Calculated properties

compound  symmetry  functional  density of electronic states g(E) within roughly 0.2 eV on either side of the Fermi level [states/eV per atom]  polycrystalline shear modulus in the Voigt-Reuss-Hill approximation [GPa]  Young's modulus E in the Hill approximation [GPa]  relative energy vs. the wurtzite polymorph [meV/atom]  Poisson's ratio from the Hill-averaged bulk and shear moduli  longitudinal sound velocity vl (polycrystalline) [km/s]
rock salt InN  Fm-3m  rev-vdW-DF2  0.027  98.47  245.5  176.1  0.246  5.985